Computed values

formula, symmetry, system, theory, WF [eV], expt.
O2Ru, "P42/mnm, No. 136", "(001) facet, 4.6 Å thick film", DFT-PBEsol, 4.45, "O2Ru (tetragonal, P42/mnm): work function = 5.2 eV"
GeRu2Si, "P21, No. 4", "(001) facet, 14.3 Å thick film", DFT-PBEsol, 4.63, -
η-Ni3Ti, -, "(0001) facet, 18.7 Å thick film", DFT-PBE, 4.95, -
GeSiTi2, "C2/m, No. 12", "(100) facet, 11.1 Å thick film", DFT-PBE, 3.66, -
Cu2Sb, -, "(001) film, about 12 Å thick", optB88-vdW, 4.65, -
CoPtSi2, "Pmn21, No. 31", "(100) facet, 8.6 Å thick film", DFT-r2SCAN, 4.85, -
NbO4Ti, -, "film, in (010) orientation,, ~10 Å thick ({110} of the parent tetragonal lattice)", DFT (LDA), 4.43, -
tetragonal AsMn2, -, "(001) facet, 6.3 Å thick film", DFT-PBEsol, 3.87, -